Formula	Space group	System	Theory	Remark	Result
tetragonal Fe2KSe2	I4/mmm	-	r2SCAN	-	electronic density of states near the Fermi level (within about 0.4 eV) 0.592 states/eV per atom; electron spin polarization in an energy window around EF -40.58 %; largest local spin magnetic moment μ_spin 3.068 μ_B
cubic MgNbFe2	Fm-3m	-	LDA	-	electronic density of states near the Fermi level (within about 0.4 eV) 1.063 states/eV per atom; electron spin polarization in an energy window around EF -24.45 %; largest local spin magnetic moment μ_spin 0.311 μ_B
orthorhombic LaNiGe2	Cmcm	-	optB86b-vdW	-	electronic density of states near the Fermi level (within about 0.4 eV) 0.455 states/eV per atom
orthorhombic Sr4NiCo3	Pmm2	-	BEEF-vdW	-	electronic density of states near the Fermi level (within about 0.4 eV) 1.014 states/eV per atom; electron spin polarization in an energy window around EF -48.14 %; largest local spin magnetic moment μ_spin 1.046 μ_B
tetragonal ScTi3P2	I4mm	-	LDA	-	electronic density of states near the Fermi level (within about 0.4 eV) 0.790 states/eV per atom
Nb2S3	P21/m	-	HSEsol+SOC	doubtful: the cell's symmetry or starting geometry may have kept it from a lower structure	electronic density of states near the Fermi level (within about 0.4 eV) 0.344 states/eV per atom
Zr2Ti2Mn3Rh	P4mm	2 + 2 superlattice	WC	-	electronic density of states near the Fermi level (within about 0.4 eV) 1.052 states/eV per atom; electron spin polarization in an energy window around EF -33.77 %
monoclinic AgInSeS	Pm	1 + 1 superlattice	AM05	-	electronic density of states near the Fermi level (within about 0.4 eV) 0.180 states/eV per atom
delta-tungsten mononitride	-	-	MS2	-	electronic density of states near the Fermi level (within about 0.4 eV) 0.516 states/eV per atom
TiB	Pnma	-	PBEsol	-	electronic density of states near the Fermi level (within about 0.4 eV) 0.544 states/eV per atom
trigonal TiVN2	P-3m1	3 + 3 superlattice	PBEsol	-	electronic density of states near the Fermi level (within about 0.4 eV) 0.629 states/eV per atom
trigonal HfZrNi2Cu2Al2	P3m1	1 + 1 superlattice	r2SCAN	-	electronic density of states near the Fermi level (within about 0.4 eV) 0.456 states/eV per atom
Zr2GaC	R3m	-	HSE06	-	electronic density of states near the Fermi level (within about 0.4 eV) 0.295 states/eV per atom
Sc3Ru2Fe	Cmmm	-	r2SCAN	-	electronic density of states near the Fermi level (within about 0.4 eV) 0.630 states/eV per atom; electron spin polarization in an energy window around EF -33.07 %; largest local spin magnetic moment μ_spin 2.716 μ_B
rhombohedral MgHf2C	R-3m	-	OFR2	-	electronic density of states near the Fermi level (within about 0.4 eV) 0.443 states/eV per atom
AgSb	Pmma	-	rSCAN	-	electronic density of states near the Fermi level (within about 0.4 eV) 0.348 states/eV per atom